## SnSSe, two-dimensional (2D) nanosheet
MS2 results
remark: doubtful
mean electron mass: 0.37 electron masses

## Zn$_{2}$As$_{2}$O$_{7}$ (zinc pyroarsenate) in C2/m, ε$_{biax}$ = +1% in the (010) plane
DFT-r2SCAN results
mean electron mass: 0.30 electron masses

## MoW$_{3}$S$_{8}$ in P$\bar{6}$m2
PBE+D3(BJ) results
mean electron mass: 0.56 electron masses

## chalcopyrite AgInS2 in I-42d, -3% biaxial strain in the (110) plane
optB86b-vdW results
mean electron mass: 0.08 electron masses

## Ta$_{2}$LiNaO$_{6}$ in R3
mBJ results
remark: doubtful
mean electron mass: 1.12 electron masses

## MgCdAl4O8 in F-43m
DFT-r2SCAN results
mean electron mass: 0.36 electron masses

## TiSi2O6 in C2
DFT-r2SCAN results
remark: doubtful
mean electron mass: 6.28 electron masses

## LiBaScTeO6 in F-43m
DFT-PBE results
mean electron mass: 1.20 electron masses

## Al$_{2}$O$_{3}$ (aluminum oxide) in R$\bar{3}$, -1% uniaxial deformation along [0001]
DFT-r2SCAN results
mean electron mass: 0.40 electron masses

## Pb3MgSnS5 in I4mm
DFT-PBEsol results
mean electron mass: 0.23 electron masses

## ScGe$_{2}$SbS$_{5}$ in P3m1
GLLB-SC results
mean electron mass: 0.75 electron masses

## Mo$_{2}$WS$_{6}$ in P3m1, +2% uniaxial deformation along [11$\bar{2}$0]
GFN1-xTB (tight binding) results
remark: doubtful: it relaxed to a cell whose proportions differ from the given one's by over 8%
mean electron mass: 0.82 electron masses